Computed values

AlCdHg4Sr2 (R-3m) by PBE => frequency of the lowest Γ-point optical mode (negative values denote imaginary frequencies) 20.05 1/cm
V2CuAl (P3m1) by SevenNet-0 (machine-learned potential) => frequency of the lowest Γ-point optical mode (negative values denote imaginary frequencies) 54.27 1/cm
ordered AlTe0.5Se0.25S0.25 (P3m1), on the lattice of Ga4Te2SeS by PET-OMAD-S+D3(BJ) (machine-learned potential) => frequency of the lowest Γ-point optical mode (negative values denote imaginary frequencies) 32.65 1/cm
Al3BIn2N6 (Cm) by SevenNet-0 (machine-learned potential) => frequency of the lowest Γ-point optical mode (negative values denote imaginary frequencies) -432.4 1/cm
theta-alumina (C2/m), +1% uniaxial strain along [010], other dimensions held by PET-OMAD-S (machine-learned potential) => frequency of the lowest Γ-point optical mode (negative values denote imaginary frequencies) 189.6 1/cm
BaGaGeH (P3m1), +4.5% biaxial strain in the (11-20) plane, other dimensions held by PET-OMat-S (machine-learned potential) => frequency of the lowest Γ-point optical mode (negative values denote imaginary frequencies) 78.93 1/cm
zinc-blende gallium arsenide, -1% biaxial strain in the (001) plane by MACE-MPA-0 (machine-learned potential) => frequency of the lowest Γ-point optical mode (negative values denote imaginary frequencies) 249.7 1/cm
cubic tungsten trioxide by rVV10 => frequency of the lowest Γ-point optical mode (negative values denote imaginary frequencies) -255.4 1/cm
Ge3Si (P3m1), +2.4% biaxial strain in the (0001) plane by GFN1-xTB (tight binding) => frequency of the lowest Γ-point optical mode (negative values denote imaginary frequencies) 45.77 1/cm
L12 Ga3Sc by SevenNet-l3i5 (machine-learned potential) => frequency of the lowest Γ-point optical mode (negative values denote imaginary frequencies) 102.1 1/cm
As3Cl3P2Ti2 (Cm) by LDA => frequency of the lowest Γ-point optical mode (negative values denote imaginary frequencies) -46.36 1/cm
platinum ditelluride (P-3m1) by LDA => frequency of the lowest Γ-point optical mode (negative values denote imaginary frequencies) 108.6 1/cm